Relaxed structures from a DFT study of randomly placed Pd atoms on W sites in W (Im-3m); 12.0 per 100 lattice sites

They can include metastable forms, forms that only their symmetry keeps from distorting, and reference structures, such as a clean host or a free molecule. Many lattices were held, and may come from another functional. Learned potentials proposed many of the starting structures, and made any amorphous part.

A periodic cell (24 Pd and 176 W atoms), relaxed in PBEsol with the lattice free:
200
Lattice="-3.1239 -6.2716 -12.5903 3.1297 -12.5402 6.2922 -14.0991 -1.5656 4.7307" pbc="T T T"
W -3.133 -6.256 -12.551
W -4.693 -7.825 -11.041
W -3.122 -9.394 -9.454
W -6.247 -9.385 -9.433
W -6.261 -6.251 -9.445
W -3.175 -6.253 -9.406
Pd -1.565 -14.16 -7.874
W -7.795 -10.979 -7.857
W -4.707 -10.991 -7.857
W -1.599 -10.974 -7.901
W -14.088 -7.867 -7.861
W -10.994 -7.859 -7.872
W -7.8 -7.811 -7.897
W -4.663 -7.844 -7.869
W -4.698 -4.694 -7.86
Pd -1.572 -7.849 -7.807
W -6.352 -15.701 -6.254
W -3.149 -15.694 -6.269
W -9.436 -12.556 -6.337
W -6.299 -12.514 -6.277
W -3.122 -12.524 -6.283
W -12.491 -9.455 -6.272
Pd -9.34 -9.37 -6.291
W -6.305 -9.403 -6.293
W -3.155 -9.424 -6.271
W -12.575 -6.303 -6.308
W -9.401 -6.327 -6.289
W -6.256 -6.272 -6.295
Pd -12.555 -12.553 -6.245
W -15.655 -9.344 -6.239
W -3.122 -6.228 -6.227
W -1.602 -14.134 -4.792
W -4.705 -7.851 -4.761
W -1.471 -7.898 -4.806
W -7.847 -17.266 -4.703
W -4.718 -17.236 -4.704
W -1.523 -17.236 -4.715
W -14.098 -14.132 -4.669
W -10.944 -14.104 -4.664
W -7.819 -14.077 -4.713
W -4.709 -14.102 -4.749
W -14.105 -10.961 -4.701
W -10.929 -10.979 -4.683
W -7.817 -10.989 -4.686
W -4.697 -10.976 -4.704
W -1.591 -10.979 -4.748
W -10.979 -7.836 -4.694
W -7.803 -7.807 -4.679
W -7.804 -4.714 -4.738
W -4.701 -4.691 -4.734
W -1.586 -4.666 -4.724
W -14.038 -7.856 -4.646
W -9.452 -18.792 -3.195
W -6.289 -18.824 -3.153
W -12.475 -15.779 -3.181
W -3.156 -15.669 -3.155
Pd 0.022 -12.577 -3.182
W -12.508 -12.544 -3.235
W -0.033 -9.516 -3.161
W -9.393 -9.394 -3.165
W -3.124 -9.356 -3.153
Pd -3.124 -6.378 -3.175
W -15.7 -6.272 -3.18
W -12.488 -6.243 -3.175
W -3.169 -3.19 -3.159
W -6.319 -15.676 -3.124
W -0.03 -15.597 -3.126
W -9.384 -12.582 -3.149
W -6.237 -12.541 -3.127
W -3.089 -12.531 -3.136
W -12.539 -9.448 -3.108
W -6.26 -9.395 -3.14
W -6.206 -6.253 -3.118
W -9.37 -6.23 -3.131
W -6.3 -3.109 -3.137
Pd -9.357 -15.633 -3.041
W -10.963 -17.273 -1.559
W -4.71 -17.239 -1.575
Pd -14.035 -14.111 -1.608
W -4.698 -14.105 -1.586
W -1.595 -14.111 -1.573
W -14.078 -11.116 -1.596
W -10.942 -10.989 -1.589
W -7.824 -10.961 -1.562
W -4.678 -10.968 -1.566
W -1.559 -10.955 -1.564
W -4.707 -7.861 -1.555
W -1.463 -7.879 -1.585
Pd -14.067 -7.752 -1.624
W -10.964 -7.828 -1.589
W -7.834 -7.828 -1.556
W -14.092 -4.715 -1.565
W -4.683 -4.697 -1.56
W -1.516 -4.663 -1.583
Pd -1.576 -1.543 -1.614
W -7.824 -17.301 -1.55
W -14.098 -17.225 -1.54
W -11.034 -14.091 -1.538
W -7.807 -14.076 -1.531
W -10.986 -4.734 -1.543
W -7.799 -4.721 -1.544
W -12.48 -15.788 -0.011
W -9.389 -15.68 -0.036
W -6.265 -15.691 0.029
W -3.138 -15.662 0.002
W 0.015 -15.628 -0.005
Pd 0.025 -12.567 0.016
W -12.498 -12.505 -0.012
W -9.4 -12.542 -0.005
W -6.235 -12.531 0.024
W -3.087 -12.524 0.038
Pd -12.593 -9.426 -0.045
W -9.433 -9.403 -0.022
W -6.271 -9.402 0.016
W -3.102 -9.366 -0.009
W -12.534 -6.309 0.025
W -9.394 -6.258 0.036
Pd -3.082 -6.326 0.03
W -0.045 -6.265 0.045
W -3.121 -3.176 0.023
W -9.405 -3.114 -0.037
W -6.258 -3.131 0.019
W 0.026 -3.137 0.01
Pd -12.502 -18.826 0.08
W 0.029 -9.455 0.053
W -6.217 -6.273 0.051
W -7.836 -17.263 1.536
W -4.705 -14.098 1.54
W -10.997 -7.859 1.52
W -11.015 -4.669 1.55
W -10.94 -17.234 1.614
W -1.567 -14.151 1.587
W -11.013 -14.106 1.574
W -7.849 -14.084 1.557
W 1.574 -14.134 1.639
W -10.933 -10.975 1.585
W -7.832 -10.956 1.581
W -4.708 -10.969 1.573
W -1.574 -10.933 1.581
W 1.576 -10.94 1.627
W -4.681 -7.897 1.58
W -14.171 -7.813 1.568
W -7.837 -7.843 1.559
W -14.081 -4.726 1.576
W -7.83 -4.692 1.571
W -1.544 -4.668 1.599
W -4.689 -4.629 1.565
W -7.844 -1.589 1.602
W -4.704 -1.549 1.578
W -1.527 -7.865 1.66
W -9.362 -15.664 3.131
Pd -6.297 -15.721 3.149
W -12.486 -12.487 3.138
W -9.387 -12.539 3.129
W -0.079 -12.514 3.115
W -3.168 -9.459 3.136
Pd -12.58 -9.428 3.145
W -9.427 -9.326 3.101
Pd -6.204 -6.28 3.102
Pd -9.52 -6.247 3.081
W -3.178 -6.226 3.073
W -0.02 -6.228 3.147
W -9.427 -3.172 3.135
W -12.477 -15.694 3.166
W -6.229 -12.559 3.193
Pd -3.107 -12.557 3.195
W -6.281 -9.374 3.201
W 0.009 -9.426 3.156
W -12.498 -6.294 3.157
W -6.27 -3.17 3.199
W -12.594 -3.095 3.16
W -7.899 -7.793 4.632
W -11.008 -14.088 4.721
W -7.901 -14.112 4.702
W 1.621 -10.965 4.727
W -7.898 -10.94 4.669
W -4.709 -10.945 4.714
W -4.597 -7.805 4.71
Pd -1.64 -7.824 4.719
W -10.996 -4.665 4.738
W -7.879 -4.702 4.685
W -4.65 -14.169 4.76
W -1.508 -14.13 4.763
Pd -10.906 -10.911 4.786
W -1.541 -10.92 4.769
W -11.015 -7.878 4.765
Pd -6.276 -12.58 6.233
Pd -6.266 -9.31 6.21
W -9.416 -15.675 6.282
W -9.324 -12.545 6.324
W -3.178 -12.548 6.265
W -0.02 -12.519 6.307
W -12.56 -9.362 6.347
W -9.314 -9.278 6.307
W -12.468 -6.252 6.304
W -10.988 -14.097 7.801
W -10.905 -10.947 7.783
W -7.81 -10.907 7.807
W -7.829 -14.151 7.871
Pd -9.408 -12.55 9.405

A periodic cell (24 Pd and 176 W atoms), relaxed in PBEsol with the lattice free:
200
Lattice="0.0015 -6.2713 -12.5642 -12.5636 -6.2736 3.1438 -6.2689 12.528 -6.274" pbc="T T T"
Pd -7.836 4.599 -17.274
W -15.697 0.026 -15.69
W -12.561 0.017 -15.69
W -9.374 0.011 -15.694
W -12.594 3.14 -15.704
W -6.21 3.077 -15.661
W -9.445 3.091 -15.633
W -6.269 6.265 -15.648
W -14.103 -1.557 -14.155
W -10.976 -1.597 -14.152
W -7.832 4.678 -14.215
W -17.324 -1.569 -14.141
W -7.847 -1.571 -14.096
W -4.694 -1.583 -14.115
W -17.292 1.522 -14.095
W -14.106 1.547 -14.086
W -11.004 1.537 -14.136
W -7.82 1.536 -14.13
W -4.704 1.535 -14.116
W -11.009 4.748 -14.144
W -4.703 4.688 -14.127
W -15.676 -6.26 -12.565
W -12.552 -6.278 -12.557
Pd -15.651 -3.132 -12.595
W -12.589 -3.148 -12.566
W -3.126 -3.149 -12.555
W -15.687 -0.053 -12.56
W -12.554 -0.013 -12.551
W -9.421 0.018 -12.551
W -3.14 -0.035 -12.588
W -15.683 3.127 -12.588
W -12.522 3.134 -12.561
Pd -9.431 3.142 -12.575
Pd -6.302 6.29 -12.557
Pd -6.275 -6.325 -12.534
W -6.271 -3.193 -12.545
W -9.422 -3.15 -12.511
W -6.271 -0.03 -12.549
W -6.304 3.149 -12.546
W -9.317 6.169 -12.543
W -6.242 9.337 -12.53
W -14.121 -7.856 -10.981
W -4.667 -7.888 -10.968
W -10.993 -7.82 -11.027
W -10.997 -4.721 -11.008
W -7.885 -4.711 -10.969
W -1.569 -4.719 -10.996
W -11.002 -1.564 -11.02
W -7.842 -1.57 -10.985
W -4.68 -1.554 -10.983
W -1.572 -1.568 -10.97
W -10.993 1.547 -10.982
W -7.809 1.531 -10.989
W -17.267 1.569 -11.005
W -14.136 1.57 -10.982
W -4.671 1.552 -10.991
W -11.006 4.723 -10.962
W -4.651 4.665 -10.971
W -7.858 7.848 -10.973
W -7.853 -7.835 -10.939
W -14.118 -4.732 -10.924
W -4.645 -4.71 -10.95
W -14.11 -1.549 -10.929
W -14.148 4.714 -10.933
W -7.812 4.673 -10.937
W -6.3 -6.257 -9.493
W -15.742 -3.139 -9.495
W -12.502 -3.127 -9.463
W -12.567 3.138 -9.456
W -9.379 3.084 -9.501
W -12.563 6.354 -9.468
W -12.526 -9.412 -9.419
W -12.536 -6.311 -9.436
W -9.432 -6.273 -9.415
W -3.124 -6.281 -9.442
Pd -9.462 -3.093 -9.355
Pd -6.252 -3.13 -9.409
W -3.222 -3.113 -9.421
W -9.431 -0.069 -9.408
W -6.306 -0.054 -9.402
W -15.761 0.032 -9.446
W -12.563 0.041 -9.409
W -3.171 -0.034 -9.437
W -15.726 3.121 -9.445
W -6.256 3.091 -9.408
W -3.146 3.112 -9.407
W -9.375 6.279 -9.412
W -6.259 6.253 -9.438
W -6.274 9.401 -9.419
Pd -9.442 -9.436 -9.342
Pd -14.152 -4.715 -7.875
W -11.065 -4.719 -7.858
W -1.643 -4.632 -7.895
W -4.71 1.515 -7.864
W -10.991 1.63 -7.853
W -7.872 1.556 -7.876
W -7.853 4.649 -7.868
Pd -14.211 4.713 -7.886
Pd -10.962 4.668 -7.938
W -7.835 7.828 -7.869
W -11.014 -7.817 -7.824
W -7.838 -7.807 -7.81
Pd -4.67 -4.791 -7.793
W -7.822 -4.712 -7.816
Pd -4.726 -1.551 -7.763
Pd -1.495 -1.583 -7.837
Pd -14.159 -1.53 -7.847
W -11.071 -1.512 -7.811
W -7.861 -1.548 -7.791
W -17.243 1.577 -7.821
W -14.132 1.594 -7.848
W -17.218 4.714 -7.839
W -4.713 4.677 -7.84
W -10.995 7.79 -7.85
W -4.712 7.817 -7.834
W -12.558 -9.437 -6.3
W -12.538 -6.281 -6.291
W -9.425 -6.264 -6.298
W -6.3 -6.291 -6.274
W -6.315 -3.166 -6.271
W -12.559 -3.136 -6.276
W -9.463 -3.147 -6.349
W -15.71 0.025 -6.255
W -9.431 0.014 -6.296
W -3.154 0.017 -6.27
W -12.545 0.051 -6.266
W -12.563 3.129 -6.269
W -9.386 3.141 -6.283
W -3.116 3.118 -6.281
W -6.312 6.227 -6.289
W -12.485 6.28 -6.283
Pd -9.39 6.266 -6.277
W -9.449 9.32 -6.29
W -6.252 9.355 -6.295
W -3.123 -3.144 -6.22
Pd -6.317 0.02 -6.207
W -15.709 3.149 -6.224
W -6.269 3.082 -6.246
W -15.714 6.34 -6.242
W -11.042 -4.709 -4.768
W -4.683 -4.728 -4.802
W -7.87 -4.642 -4.753
W -4.652 -1.57 -4.765
W -11.024 -7.841 -4.695
W -14.149 -4.751 -4.743
W -14.122 -1.579 -4.744
Pd -7.886 -1.611 -4.692
W -1.546 -1.556 -4.725
W -10.966 -1.538 -4.687
W -7.891 1.544 -4.722
W -14.13 1.578 -4.714
W -10.971 1.616 -4.69
W -4.632 1.563 -4.699
W -17.259 4.691 -4.698
W -14.107 4.712 -4.738
W -7.873 4.684 -4.711
W -4.681 4.699 -4.73
W -14.088 7.814 -4.696
W -11.011 7.808 -4.69
W -4.723 7.802 -4.709
W -7.837 7.856 -4.671
Pd -10.95 4.66 -4.607
W -9.466 -6.177 -3.177
W -12.542 -3.152 -3.17
Pd -6.187 -3.154 -3.17
W -12.553 0.008 -3.184
Pd -6.302 3.136 -3.163
W -12.556 -6.25 -3.116
Pd -9.441 -3.211 -3.137
W -3.182 -3.141 -3.138
W -15.694 -0.008 -3.142
W -9.388 0.049 -3.141
W -6.235 0.005 -3.102
W -3.125 -0.006 -3.149
W -15.686 3.14 -3.091
W -12.562 3.12 -3.117
W -9.33 3.103 -3.079
W -3.133 3.149 -3.141
W -6.257 6.191 -3.148
W -7.885 -1.582 -1.674
W -14.11 -4.704 -1.568
W -11.011 -4.677 -1.577
W -14.091 -1.582 -1.582
W -4.66 -1.571 -1.573
Pd -11.001 -1.532 -1.605
W -14.106 1.523 -1.572
W -10.979 1.539 -1.555
W -4.673 1.558 -1.559
W -1.562 1.559 -1.558
W -7.786 -4.799 -1.543
W -1.57 -1.577 -1.55
W -7.841 1.531 -1.544
W -12.561 -6.276 0.007
W -12.547 -3.157 0.012
Pd -9.384 -3.137 -0.004
W -6.326 -3.075 -0.039
W -9.329 -0.047 0.016
W -3.171 -0.007 -0.003
W -0.012 0.002 -0.001
W -11.014 -4.704 1.584

A periodic cell (24 Pd and 176 W atoms), relaxed in PBEsol with the lattice free:
200
Lattice="-0.0028 12.5359 6.2694 -0.0056 6.2802 -12.5633 -15.6898 0.0056 -0.0042" pbc="T T T"
W -3.131 6.293 -12.55
Pd -12.496 6.301 -12.511
Pd -7.861 7.845 -11.017
W -4.699 7.836 -10.984
W -1.542 7.845 -10.981
Pd -14.179 7.878 -10.961
W -10.93 7.9 -10.916
W -12.549 6.256 -9.495
W -0.017 6.248 -9.406
W -9.414 6.266 -9.421
W -6.269 6.31 -9.402
W -3.149 6.275 -9.425
Pd -6.263 9.404 -9.358
W -3.148 9.382 -9.439
W -0.031 9.427 -9.397
W -12.522 9.48 -9.424
W -9.37 9.52 -9.426
W -15.662 12.563 -9.422
W -12.521 12.561 -9.382
W -14.096 4.714 -7.879
W -7.856 4.722 -7.857
W -4.719 4.7 -7.864
W -1.596 4.725 -7.855
W -14.082 7.848 -7.887
W -14.167 10.982 -7.873
W -1.64 11.023 -7.852
W -4.755 14.092 -7.917
Pd -1.608 14.114 -7.884
Pd -7.813 14.159 -7.862
W -10.989 4.714 -7.832
Pd -11.012 7.827 -7.831
W -7.909 7.831 -7.84
W -4.693 7.833 -7.818
W -1.557 7.848 -7.816
W -10.976 10.929 -7.814
W -7.835 11.026 -7.797
Pd -4.652 11.057 -7.839
W -14.137 14.146 -7.824
W -10.984 14.186 -7.833
W -0.088 15.737 -6.356
W -9.405 3.169 -6.253
W -15.669 6.209 -6.31
W -3.167 6.248 -6.269
W -12.575 6.272 -6.272
W -9.404 6.267 -6.261
W -6.278 6.275 -6.285
W -15.684 9.428 -6.312
W -9.404 9.44 -6.269
W -6.291 9.4 -6.311
W -3.164 9.4 -6.292
W -12.59 9.46 -6.259
W -15.662 12.507 -6.291
Pd -12.588 12.534 -6.307
W -9.456 12.516 -6.33
W -6.31 12.54 -6.269
W -12.554 15.706 -6.324
W -9.428 15.739 -6.321
W -6.264 15.701 -6.25
Pd -3.169 15.65 -6.278
W -12.62 3.167 -6.248
W -3.129 12.596 -6.244
W -4.71 10.971 -4.753
W -7.902 14.137 -4.756
W -4.739 4.641 -4.739
W -14.127 4.723 -4.676
W -10.99 4.709 -4.705
W -7.835 4.701 -4.699
W -1.59 4.724 -4.703
W -7.846 7.84 -4.715
W -4.701 7.846 -4.707
W -14.163 7.856 -4.723
W -11.003 7.857 -4.746
Pd -1.525 7.852 -4.748
W -1.583 10.946 -4.731
W -14.151 10.994 -4.682
W -10.983 10.997 -4.678
W -7.852 10.996 -4.719
Pd -10.951 14.124 -4.683
W -4.758 14.087 -4.707
W -1.52 14.098 -4.728
Pd -14.192 14.217 -4.749
W -14.173 17.235 -4.722
W -10.959 17.217 -4.681
W -7.83 17.297 -4.737
W -4.712 17.27 -4.735
W -1.571 17.261 -4.716
W -0.002 3.12 -3.186
W -6.26 6.247 -3.173
Pd -3.154 6.3 -3.163
W -6.298 9.436 -3.195
W -12.572 12.54 -3.208
W -6.295 12.548 -3.151
W -3.151 12.533 -3.176
W -12.561 15.75 -3.153
W -9.396 15.717 -3.16
W -6.297 15.69 -3.165
W -3.162 15.663 -3.2
W -12.552 3.136 -3.134
W -9.409 3.138 -3.143
W -6.289 3.115 -3.087
W -3.117 3.176 -3.112
W -0.004 6.241 -3.121
W -12.551 6.285 -3.137
W -9.41 6.284 -3.141
W -15.687 9.414 -3.096
W -12.556 9.42 -3.139
W -9.417 9.406 -3.149
W -3.155 9.436 -3.12
W -9.403 12.513 -3.148
W -0.012 12.526 -3.147
W -0.048 15.684 -3.096
W -4.639 1.51 -1.628
W -14.131 1.567 -1.55
W -10.963 1.602 -1.578
W -1.557 1.558 -1.569
W -14.113 4.691 -1.561
W -10.983 4.722 -1.576
W -7.864 4.716 -1.589
W -4.695 4.709 -1.598
W -1.553 4.695 -1.55
W -14.121 7.834 -1.572
W -7.814 7.835 -1.569
Pd -4.757 7.825 -1.577
W -1.527 7.812 -1.604
W -10.981 7.859 -1.583
W -14.124 10.979 -1.568
W -10.997 11.016 -1.572
W -7.855 10.963 -1.578
W -4.734 10.972 -1.604
W -1.572 10.967 -1.612
W -14.056 14.072 -1.645
W -7.896 14.106 -1.596
W -4.734 14.103 -1.567
W -1.6 14.098 -1.611
W -7.887 1.584 -1.514
Pd -10.953 14.152 -1.53
W -3.132 12.479 -0.061
W -3.101 15.684 -0.058
W -6.253 0.031 -0.01
W -12.523 3.1 -0.012
Pd -6.193 3.134 -0.035
W -3.169 3.134 -0.008
W -0.014 3.136 -0.041
W -9.405 3.183 -0.005
W -6.299 6.198 0.003
W -15.683 6.267 -0.005
W -12.541 6.259 0.008
W -9.415 6.278 0.03
W -3.121 6.283 -0.044
W -12.575 9.416 -0.004
W -9.413 9.394 -0.024
W -6.248 9.421 -0.015
Pd -3.144 9.39 0.014
W -0.035 9.412 0.033
W -12.575 12.535 0.002
W -9.403 12.52 0.025
W -6.306 12.531 -0.019
W -0.009 12.575 -0.013
Pd -15.658 15.646 -0.039
W -6.31 15.672 -0.041
W -7.802 4.667 1.535
W -4.742 7.82 1.537
W -7.857 10.935 1.546
W -1.598 11.021 1.545
W -10.979 14.111 1.537
W -7.841 14.126 1.549
Pd -4.669 14.112 1.531
W -14.113 4.672 1.566
W -10.991 4.705 1.562
W -4.663 4.717 1.598
W -1.557 4.683 1.571
W -14.113 7.799 1.565
W -7.838 7.833 1.569
W -1.554 7.762 1.55
W -11.002 7.87 1.565
W -14.122 10.989 1.554
W -10.997 10.979 1.564
W -4.728 11.018 1.579
W -14.115 14.094 1.586
W -1.625 14.103 1.568
W -3.146 6.268 3.034
W -6.254 9.393 3.043
W -3.118 9.375 3.002
W -6.318 6.234 3.076
Pd -9.442 6.256 3.113
W -12.601 9.418 3.138
W -9.434 9.392 3.108
Pd -0.001 9.431 3.109
W -15.678 12.512 3.131
W -9.379 12.527 3.135
W -3.072 12.525 3.121
Pd -6.327 12.575 3.106
W -12.536 12.536 3.169
Pd -4.715 10.952 4.649
W -7.802 10.928 4.713
W -14.132 10.971 4.739
W -10.975 10.971 4.68
W -1.658 10.979 4.687
W -9.446 12.53 6.24
W -0.006 12.518 6.253
